| formula | symmetry | case | method | remark | result |
|---|---|---|---|---|---|
| alpha-quartz SiO2 | P3221 | N on O's site next to interstitial F, charge +1, spin 1/2, about C1 symmetry, nucleus: Si with 3 O at 1.58 to 1.59 Å and 1 N at 1.85 Å, 1.85 Å from the atom with the most spin | HSE06 | the isotropic part lacks core polarization | principal ²⁹Si hyperfine value (smallest in size) 22.7 MHz; principal ²⁹Si hyperfine value (middle in size) 23.0 MHz; principal ²⁹Si hyperfine value (largest in size) 23.5 MHz |
| gas-phase reaction InH2(nPr) → InH3 + propene | - | - | transition-state theory on CCSD(T)//PBE0-D3(BJ) | not checked against measurements | log10 of the high-pressure rate constant in s⁻¹ (200 °C) -2.7; log10 of the high-pressure rate constant in s⁻¹ (300 °C) 0.0; log10 of the high-pressure rate constant in s⁻¹ (400 °C) 1.9 |
| substitutional F at the O site in amorphous InGaZnO4 quenched at 270 K/ps | - | charge -1, as a fluoride ion, with two electrons trapped near it, with F bonded to Ga at 1.92 Å, Zn at 2.08 Å | r2SCAN | a learned potential made the glass; in a larger cell the conduction band may take its electrons | highest harmonic wavenumber of the defect's atoms, with the host held 416 cm-1; Bader charge of that F -0.82 e |
| cyclo[C(CC)CCCHCHCH]* → CCHCHCHC(C)CC* on Mo(321) | - | - | r2SCAN+rVV10//rev-vdW-DF2 | the same calculation in rev-vdW-DF2 missed its lab check | activation barrier from the adsorbed reactant 0.86 eV |
| silicon (Si) | - | S_Si-B_Si pair, charge 0, spin 1/2, about C3v symmetry, nucleus: S with 3 Si at 2.32 to 2.33 Å, part of the defect, 3.06 Å from the atom with the most spin | r2SCAN on HSE06 geometries | probably depends on the cell's size | quadrupole coupling eQVzz/h of ³³S 20.0 MHz; net spin on the atom (in its Voronoi cell) 0.024 electrons |
| gas-phase reaction HfI4 + Si(O)(OSiH3)2 → Hf(OSiI(OSiH3)2)I3 | - | second reactant: a molecular model of a silanone, which is an Si=O; surface modeled: silica | PBE0-D3(BJ)//ωB97X-D3(BJ) | not checked against measurements | reaction enthalpy at 298 K -296.5 kJ/mol |
| adsorbed CHCCCHCHC on Ir(211) with preadsorbed O at 5.5 atoms/nm² | - | slab cell with a surface area of 1.09 nm² | optB88-vdW//rev-vdW-DF2 | the same calculation in rev-vdW-DF2 missed its lab check on clean surfaces | formation energy (against CH4(g) and H2(g)) 7.09 eV; change in adsorption energy from the clean surface (positive if weaker) 1.22 eV |
| reaction [In(H2O)6]³⁺ + H2NSO3⁻ ⇌ [In(H2NSO3)(H2O)5]²⁺ + H2O in aqueous solution | - | ligand, in any protonation state: sulfamate | ωB97M-V/C-PCM//B3LYP-D4 with no outer waters | the same calculation in ωB97M-V/SMD missed its lab check | log10 of the binding constant at 25 °C 9.1 |
| amorphous oxide of In and Zn in the atomic ratio 2:1 | - | O atom (bonded to 1 In and 2 Zn; 3.97 Å from the defect) at an O vacancy holding one H (charge +1; as H on metal; the missing O was bonded to 3 In and 1 Zn; nearest metals Zn at 2.2 Å, In at 2.2 Å, In at 2.3 Å, In at 2.3 Å and Zn at 3.4 Å) | r2SCAN | such values missed their lab check; a learned potential made the glass | quadrupole coupling C_Q of ¹⁷O 3.99 MHz; field-gradient asymmetry η 0.54 |
| the reaction CH3C(CH2)N* → CH3C(CH)N* + H* on Co(0001) | - | - | r2SCAN+rVV10//rev-vdW-DF2 | not checked against measurements | reaction energy (each species adsorbed separately) 0.15 eV |
| amorphous mixed oxide of indium, gallium and zinc in the atomic proportions 1:3:2 | - | O atom (bonded to 1 In and 3 Zn; 2.82 Å from the defect) at interstitial H (charge -1; as a hydroxyl; nearest metals Ga at 2.4 Å, Zn at 2.6 Å, In at 2.9 Å, Zn at 3.0 Å and Zn at 3.0 Å) | HSE06 on r2SCAN geometries | such values missed their lab check; a learned potential made the glass; metals trap two of the electrons, and in HSE06 such forms are almost never as stable as charge +1; includes a lasting rearrangement of the glass | quadrupole coupling C_Q of ¹⁷O 1.71 MHz |
| amorphous oxide of In and Zn in the atomic ratio 1:3 | - | O atom (bonded to 2 In and 2 Zn; 2.77 Å from the defect) at an O vacancy (charge +2; the missing O was bonded to 2 In and 2 Zn; nearest metals In at 2.1 Å, Zn at 2.6 Å, Zn at 2.6 Å, In at 2.7 Å and Zn at 3.2 Å) | LAK on r2SCAN geometries | such values missed their lab check; a learned potential made the glass; includes a lasting rearrangement of the glass | quadrupole coupling C_Q of ¹⁷O 3.47 MHz |
| wurtzite ZnO | P63mc | Mn on Zn's site, in its lowest form at each charge | DD-r2SCAN | not checked against measurements | lowest principal value of the elastic dipole (positive if it expands the crystal) (charge +2, Fermi level at the valence band top) 2.2 eV; middle principal value of the elastic dipole (positive if it expands the crystal) (charge +2, Fermi level at the valence band top) 4.9 eV; highest principal value of the elastic dipole (positive if it expands the crystal) (charge +2, Fermi level at the valence band top) 8.9 eV |
| tetragonal (P42/nmc) Hf0.5Zr0.5O2:Mg with Mg at a cation-site fraction of 3.12% and compensating V_O at an O-site fraction of 1.56% | - | on a (111) polar-phase template at -1% epitaxial strain, in its own energetically favored orientation, one Zr16Hf15MgO63 quasirandom configuration | r2SCAN+rVV10 | the tetragonal cell is distorted, and is tetragonal only on average | density 8.062 g/cm³; effective polar phonon frequency 235 cm-1 |
| a 3-atom Sn cluster on bare MgO(100) | - | lowest form found, unreacted with the surface | r2SCAN+rVV10 | this method missed its lab check | binding energy per atom against isolated adatoms (positive if bound) 0.95 eV; energy to detach one atom as an isolated adatom 1.19 eV; binding energy per atom against free atoms (positive if bound) 2.47 eV |
| intermediate in the aqueous oxidation of the Si-C bond of Si(OH)3-CH3 (a cluster model of a low-k organosilicate) by H2O2 | - | 3 further explicit waters, etchant at 1 mol/L, multistep oxidation; at this point: adduct | B3LYP-D4/C-PCM | - | Si-C distance (bond to the leaving group) 1.879 Å |